{"formula": "tetragonal MnRhPdIn", "sg": "I-4m2", "xc": "r2SCAN meta-GGA", "largest spin moment within a sphere [μB]": 4.12}